Simulation summary

cubic PbS(111) on trigonal SrZn2P2(0001) by r2SCAN+rVV10 with HSE06 band edges => barrier height for holes going from the film to the substrate 0.223 eV, barrier height for electrons going from the substrate to the film -0.779 eV
P63mc GaN(11-20) on Fm-3m KF(100) by r2SCAN+rVV10 with HSE06 band edges => barrier height for holes going from the film to the substrate 4.36 eV, barrier height for electrons going from the substrate to the film -0.844 eV
rhombohedral RbSmS2(11-20) on cubic SrTiO3(100) by r2SCAN+rVV10 with HSE06 band edges (remark: 4f levels left out) => barrier height for holes going from the film to the substrate 1.54 eV, barrier height for electrons going from the substrate to the film 1.30 eV
P21/m HfS3(001) on I-42d CuGaS2(110) by r2SCAN+rVV10 with HSE06 band edges => barrier height for holes going from the film to the substrate -1.26 eV, barrier height for electrons going from the substrate to the film -1.51 eV
hexagonal MoSe2(0001) on rhombohedral MgB9N(0001) by r2SCAN+rVV10 with HSE06 band edges => barrier height for holes going from the film to the substrate 0.364 eV, barrier height for electrons going from the substrate to the film -0.588 eV
I-42d CdSnAs2(110) on P63/mmc WSe2(0001) by r2SCAN+rVV10 with HSE06 band edges => barrier height for holes going from the film to the substrate 0.0613 eV, barrier height for electrons going from the substrate to the film -1.16 eV
orthorhombic AlTaO4(001) on tetragonal GeO2(100) by r2SCAN+rVV10 with HSE06 band edges => barrier height for holes going from the film to the substrate -0.547 eV, barrier height for electrons going from the substrate to the film 0.686 eV
ferroelectric orthorhombic HfO2(110) on cubic PbS(110) by r2SCAN+rVV10 with HSE06 band edges => barrier height for holes going from the film to the substrate -2.94 eV, barrier height for electrons going from the substrate to the film 2.66 eV
cubic Si(111) on cubic BAs(110) by r2SCAN+rVV10 with HSE06 band edges => barrier height for holes going from the film to the substrate 0.158 eV, barrier height for electrons going from the substrate to the film -0.481 eV
orthorhombic TiP2S6(110) on hexagonal CaIn2P2(0001) by r2SCAN+rVV10 with HSE06 band edges => barrier height for holes going from the film to the substrate -1.78 eV, barrier height for electrons going from the substrate to the film -0.600 eV
orthorhombic Bi2O2S(021) on trigonal La2O3(0001), fit 2 by r2SCAN+rVV10 with HSE06 band edges => barrier height for holes going from the film to the substrate 1.38 eV, barrier height for electrons going from the substrate to the film -2.56 eV
cubic MgS(100) on perovskite YCrO3(100), fit 2 by r2SCAN+rVV10 with HSE06 band edges => barrier height for holes going from the film to the substrate 0.707 eV, barrier height for electrons going from the substrate to the film 0.109 eV
cubic ZnSe(100) on PbFCl-type LaSF(001) by r2SCAN+rVV10 with HSE06 band edges => barrier height for holes going from the film to the substrate 1.43 eV, barrier height for electrons going from the substrate to the film 1.42 eV
P21/c NdPO4(011) on I-42d CuGaS2(101) by r2SCAN+rVV10 with HSE06 band edges (remark: 4f levels left out) => barrier height for holes going from the film to the substrate -2.96 eV, barrier height for electrons going from the substrate to the film 2.37 eV
tetragonal GeO2(110) on orthorhombic YF3(010) by r2SCAN+rVV10 with HSE06 band edges => barrier height for holes going from the film to the substrate 2.74 eV, barrier height for electrons going from the substrate to the film -3.82 eV
cubic AlAs(110) on tetragonal BaTiO3(110) by r2SCAN+rVV10 with HSE06 band edges => barrier height for holes going from the film to the substrate 3.26 eV, barrier height for electrons going from the substrate to the film 1.95 eV